Mg₃Be₂N₃F (space group P2₁/m) was studied in HSE06 hybrid DFT, where its electronic permittivity equals 3.87 and its lowest optical vibration at Γ equals 124 cm⁻¹. Within HSE06 hybrid DFT, MoB2O6 (space group C2) is found to have an electronic permittivity of 2.42, a lowest optical vibration at Γ of 13 cm⁻¹ and a highest vibration at Γ, with the longitudinal shift of 1505 cm⁻¹. Within HSE06, on the structure from r²SCAN, BaRuO₄ (space group P2₁/c) is found to have an electronic permittivity of 3.49. Within r2SCAN meta-GGA, Al2Ti3Si2O13 (space group P31m) is found to have an electronic permittivity of 3.85, a lowest optical vibration at Γ of 97 cm⁻¹ and a highest vibration at Γ, with the longitudinal shift of 1291 cm⁻¹. La4Gd4Cu4ZrTiO20 (space group P-1) was studied in HSE06, on the structure from r²SCAN+U, where its electronic permittivity equals 4.74. fergusonite YNbO4 (space group C2/c) was studied in HSEsol, where its electronic permittivity equals 4.31, its lowest optical vibration at Γ equals 142 cm⁻¹, its highest vibration at Γ, with the longitudinal shift equals 872 cm⁻¹, its static birefringence equals 1.67 and its lowest polar vibration equals 170 cm⁻¹. Mg₅Mo₄Re₂O₂₄ (space group P1̄) was studied in r2SCAN meta-GGA, where its electronic permittivity equals 2.42, its lowest optical vibration at Γ equals 22 cm⁻¹ and its highest vibration at Γ, with the longitudinal shift equals 1047 cm⁻¹. Within r2SCAN meta-GGA, Sc₂(CN₂)₃ (scandium carbodiimide) (space group R3̄c) is found to have an electronic permittivity of 4.32, a lowest optical vibration at Γ of 76 cm⁻¹ and a highest vibration at Γ, with the longitudinal shift of 2275 cm⁻¹. Pb3WO6 (space group R3) was studied in HSE06 hybrid DFT, where its electronic permittivity equals 5.39, its lowest optical vibration at Γ equals 61 cm⁻¹ and its highest vibration at Γ, with the longitudinal shift equals 842 cm⁻¹. SrPrIO6 (space group P-31c) was studied in r²SCAN0, where its electronic permittivity equals 3.02, its lowest optical vibration at Γ equals -70 cm⁻¹ and its highest vibration at Γ, with the longitudinal shift equals 781 cm⁻¹. AsP₄ (space group Cmc2₁) was studied in HSEsol, where its electronic permittivity equals 7.21, its lowest optical vibration at Γ equals 25 cm⁻¹ and its highest vibration at Γ, with the longitudinal shift equals 499 cm⁻¹. Within r2SCAN meta-GGA, La₃ScAl₂O₉ (space group P3̄c1) is found to have an electronic permittivity of 4.52, a lowest optical vibration at Γ of 13 cm⁻¹, a highest vibration at Γ, with the longitudinal shift of 758 cm⁻¹ and a mean frequency of the polar vibrations of 165 cm⁻¹. Within r2SCAN meta-GGA, Li₂LuScCO₂ (space group P2₁/m) is found to have an electronic permittivity of 8.03, a lowest optical vibration at Γ of 111 cm⁻¹, a highest vibration at Γ, with the longitudinal shift of 695 cm⁻¹, a lowest polar vibration of 133 cm⁻¹ and a static birefringence of 3.93. Cs2Ge4O9 (space group P63/m) was studied in r²SCANh, where its electronic permittivity equals 3.10, its lowest optical vibration at Γ equals 67 cm⁻¹ and its highest vibration at Γ, with the longitudinal shift equals 972 cm⁻¹. KAgS (space group Cmcm) was studied in r²SCANh, where its electronic permittivity equals 4.07, its lowest optical vibration at Γ equals 61 cm⁻¹ and its highest vibration at Γ, with the longitudinal shift equals 353 cm⁻¹. Within HSE06, on the structure from r²SCAN+U, Na₆Fe₃(PO₄)₄ (space group P1̄) is found to have an electronic permittivity of 2.69.